Simulation summary

When ZrTiNbN₃ (#44) is calculated with LDA, the N(E) within ~0.4 eV of EF is 0.407 states/eV per atom.
We ran RPBE on Al at the Si position (Al(Si)) (10-fold site) in CoNiSi₄ (#166) (1 in every 16 substituted) and found that its N(E) within ~0.4 eV of EF is 0.237 states/eV per atom.
When In at the Si position (In(Si)) (4-fold site) in ZrCuSi₂ (#129) (1 in every 16 substituted) is calculated with GGA-PBEsol, the N(E) within ~0.4 eV of EF is 0.388 states/eV per atom.
When Se at the P position (Se(P)) (site 7 of 8) in YTh₃P₈ (#6) (1 in every 16 substituted) is calculated with GGA-PBEsol, the N(E) within ~0.4 eV of EF is 0.255 states/eV per atom.
We ran RPBE on SrAl₄ (#139) and found that its N(E) within ~0.4 eV of EF is 0.286 states/eV per atom.
We ran GGA-PBEsol on Pd at the Pt position (Pd(Pt)) in MnP-type platinum silicide (1 in every 16 substituted) and found that its N(E) within ~0.4 eV of EF is 0.249 states/eV per atom.
We ran optB88-vdW on CoPd2Ni (P4/mmm) and found that its N(E) within ~0.4 eV of EF is 1.466 states/eV per atom, its spin polarization near the Fermi level is -70.07 % and its maximum site-projected spin moment is 1.906 Bohr magnetons.
When a neutral C interstitial defect (Cᵢ) in La₃Si₃Sb (#187) (28-atom host supercell) is calculated with LDA, the N(E) within ~0.4 eV of EF is 0.524 states/eV per atom.
We ran GGA-PBEsol on GdSb (gadolinium antimonide) (#225) and found that its N(E) within ~0.4 eV of EF is 0.333 states/eV per atom, its spin polarization near the Fermi level is -41.54 % and its maximum site-projected spin moment is 6.952 Bohr magnetons.
We ran GGA-PBE on B at the Si position (B(Si)) (site 2 of 6) in Si₃CGe₂ (#8) (1 in every 18 substituted) and found that its N(E) within ~0.4 eV of EF is 0.086 states/eV per atom.
We ran rev-vdW-DF2 on TaMoSe4 (P-3m1) (remark: doubtful: the average over energy may be far from the value at the Fermi level itself, and can even change the other way) and found that its N(E) within ~0.4 eV of EF is 0.355 states/eV per atom.
When Hf4CN2 (I-4m2) is calculated with GGA-PBE, the N(E) within ~0.4 eV of EF is 0.491 states/eV per atom and the mixing energy relative to Hf₄N₃ and Hf₄C₃ in the I4/mmm structure is -6.903 meV per atom.